Calculated properties

According to PET-OMat-S+D3(BJ) (machine-learned potential), trigonal Pt4SeS7 (P3m1) (remark: without LO-TO splitting) has a highest Γ-point phonon frequency of 347 cm^-1.
According to r2SCAN, orthorhombic HfZrTiN3 (Imm2) has an average DOS within approximately ±0.2 eV of the Fermi level of 0.381 states/eV per atom.
According to PBEsol, cubic MgCd3(111) (Pm-3m) (10.3 Å film) has an average DOS within approximately ±0.2 eV of the Fermi level of 0.448 states/eV per atom.
According to r2SCAN, monoclinic Ir2Al9 (P2_1/c) has a calculated bandgap energy of 0.00 eV.
At the PBEsol level, cubic LiAg2Ga(110) (Fm-3m) (4.5 Å film) (remark: doubtful: it includes the strain energy of another functional's geometry) shows a surface energy per unit area of 0.88 J/m^2.
At the PET-OMat-S (machine-learned potential) level, HfPtSi2 (Pmn21) (remark: without LO-TO splitting) shows a highest Γ-point phonon frequency of 346 cm^-1.
According to PBE, the (010) surface of TiWGa6 (C2/m) (7.6 Å film) has an average DOS within approximately ±0.2 eV of the Fermi level of 0.628 states/eV per atom.
At the PET-OMat-S+D3(BJ) (machine-learned potential) level, monoclinic In2AlGa3N6 (Cm) shows a v_L (polycrystal) of 6.723 km s⁻¹, an isotropic aggregate V_S of 3.756 km s⁻¹ and a Debye temperature from elastic wave velocities of 534.5 K.
According to EAM (force field), L12 Ag3Au(111) (9.4 Å film) has a surface energy per unit area of 0.94 J/m^2.
At the PBEsol level, monoclinic MoGeSi (P2_1/m) (remark: doubtful: it includes the strain energy of another functional's geometry) shows a heat of formation of -0.39 eV atom⁻¹.
According to SevenNet-0 (machine-learned potential), the (100) face of tetragonal NbS2 (niobium disulfide) (P4_2/mnm) (6.0 Å film) has a surface energy per unit area of -0.14 J/m^2.
According to vdW-DF-C09, rhombohedral ZnSiO3 (zinc metasilicate) (R32) has a calculated widest gap in the density of states around E_F of 3.422 eV and a calculated energy gap between occupied and unoccupied states of 3.422 eV.
At the PBEsol level, hexagonal ZrReSi(10-10) (P-62m) (12.0 Å film) shows a WF of 4.07 eV.
At the rev-vdW-DF2 level, a sheet of alpha-tin selenide (Pnma) (4 layers) shows an average distance from each atom to its closest neighbor of 2.762 Å, a thickness t measured between outermost atomic centres of 20.43 Å and a mean spacing of neighbouring layers of 5.835 Å.
According to r2SCAN+D3(BJ), a sheet of trigonal MgAl2H8 (magnesium alanate) (P-3m1) (2 layers) has an energy of cleavage of 0.40 J/m^2.
At the SevenNet-0 (machine-learned potential) level, monoclinic Co3NiCu2 (C2/m) shows a lowest optical-branch frequency at the BZ center (negative for an imaginary mode) of 112.7 cm^-1.